Calculated properties

Compound & System & Functional & Remark & Sn 3d5/2 binding energy (referenced to the vacuum level of the adsorbate-free surface, calibrated to one measured line) [eV] \\
\hline
bare (110)-oriented surface of rutile-structured SnO$_{2}$ & surface Sn atom (bonded to 5 O, and to Cl of the adsorbate; 1.3 Å below the adsorbate-free surface's top heavy atom) beside reacted SiMe3Cl (split into C3H9Si (on O) and Cl (on Sn)), coverage 0.78 per nm² & r2SCAN ΔSCF on r2SCAN+rVV10 geometries & its lab check passed, but had no case like this; its calibration, in a metal, may not carry over; other products may be lower; less sure, as electrons probably drifted into a level that the hole pulls down & 493.21 \\
H-terminated Si$_{0.5}$Ge$_{0.5}$(100)-(2×1) (one H per dimer atom) & Sn atom (in C6H18N3Sn; bonded to 3 N, and to Si of the surface) of the adsorbed product of the step Si-H* + Sn(NMe2)4 → Si-Sn(NMe2)3* + HNMe2, coverage 0.82 per nm² & PBEsol ΔSCF on r2SCAN+rVV10 geometries & its lab check passed, but had no case like this; one random arrangement of the alloy; its calibration, in a metal, may not carry over; the product may have lower forms & 490.01 \\
bare AlN(10-10) & Sn atom (in C4H12N2Sn; bonded to 2 N, and to N of the surface) of reacted Sn(NMe2)4 (split into C4H12N2Sn (on Al and N), C2H6N (on Al and N) and C2H6N (on Al)), coverage 0.59 per nm² & r2SCAN ΔSCF on r2SCAN+rVV10 geometries & its lab check passed, but had no case like this; its calibration, in a metal, may not carry over; other products may be lower & 490.17 \\